DFT results

- amorphous HfO2 with 6.7 OH per nm², reaction O-H* + HfCpCl3 → O-Hf(C5H5)Cl2* + HCl (HfCpCl3 = trichloro(cyclopentadienyl)hafnium) at a full inhibitor layer of acetylacetone (enol) (bound by Hacac + OH* → C5H7O2* + H2O; 3.3 per nm²), less one molecule per cell,, 1.19 nm² cell, gas at 10 Pa: transition-state theory on HSE06-D3(BJ)//r2SCAN+rVV10 (remark: not checked against measurements; from a constrained structure, not a true saddle; one patch of a glass that a learned potential made; the inhibitors move aside, over an unknown barrier; the true top may be higher; with estimated vibrations) Arrhenius activation energy for reaction from the adsorbed state (250 °C) 0.84 eV, log10 of the rate constant from the adsorbed state in s⁻¹ at 250 °C 2.9, log10 of the reactive sticking coefficient at 250 °C -9.6
- bare tungsten(110), reaction [C6H5N]H* + SiH(NMe2)3 → [C6H5N]SiH(NMe2)2* + HNMe2 (SiH(NMe2)3 = tris(dimethylamino)silane) at a full inhibitor layer of aniline (bound by aniline → C6H6N* + ½ H2; 2.7 per nm²), 1.48 nm² supercell, gas pressure 10 Pa: transition-state theory on optB88-vdW//r2SCAN+rVV10 (remark: not checked against measurements; with estimated vibrations) log10 of the rate constant from the adsorbed state in s⁻¹ at 250 °C -9.2
- bare TiN(100) slab, (1,3-cyclohexadiene)(p-cymene)ruthenium adsorbed on a full inhibitor layer of butanethiol (bound by BuSH → C4H9S* + ½ H2; 5.6 per nm²), less one molecule per cell,, cell footprint 1.78 nm²: transition-state theory on optB88-vdW//r2SCAN+rVV10 (remark: not checked against measurements; the reference layer relaxed to a lower form; with estimated vibrations) decadic logarithm of the molecular desorption rate constant in s⁻¹ at 150 °C 9.0, decadic logarithm of the molecular desorption rate constant in s⁻¹ at 250 °C 11.0, decadic logarithm of the molecular desorption rate constant in s⁻¹ at 350 °C 12.2
- bare copper(111), RuO4 adsorbed on a full inhibitor layer of thiophene (bound by thiophene → C4H3S* + ½ H2; 4.7 per nm²), cell footprint 1.48 nm²: rev-vdW-DF2//r2SCAN+rVV10 (remark: not checked against measurements; it binds more strongly between the inhibitors; the adsorbed precursor is ionized, so this holds only at about one per cell) E_ads of the molecule (negative = bound) -0.84 eV
- amorphous SiO2 with 4.1×10¹⁴ OH/cm², reaction O-[C3H9Si]* + LaCp3 → O-La(C5H5)2* + [C3H9Si]C5H5 (LaCp3 = tris(cyclopentadienyl)lanthanum) at a full inhibitor layer of (dimethylamino)trimethylsilane (bound by SiMe3(NMe2) + H* → SiC3H9* + C2H7N; 2.8 per nm²), less one molecule per cell,, 1.45 nm² supercell, gas pressure 10 Pa: transition-state theory on HSE06-D3(BJ)//r2SCAN+rVV10 (remark: not checked against measurements; one patch of a glass that a learned potential made; the slab has a lower form; with estimated vibrations) log₁₀ of the net reaction rate per surface site (s⁻¹) at 150 °C, side reactions ignored -29.4, log₁₀ of the net reaction rate per surface site (s⁻¹) at 250 °C, side reactions ignored -24.2, log₁₀ of the net reaction rate per surface site (s⁻¹) at 350 °C, side reactions ignored -20.7
- bare ruthenium(0001), reaction Ni(dmap)2 → C10H23N2NiO2* + H* (by C-H scission; Ni(dmap)2 = bis(1-dimethylamino-2-propoxo)nickel), cell footprint 1.57 nm²: RPBE//r2SCAN+rVV10 (remark: r2SCAN+rVV10 missed its lab check on barriers; the adsorbed molecule has a nearly broken bond) reaction barrier from the adsorbed state 0.63 eV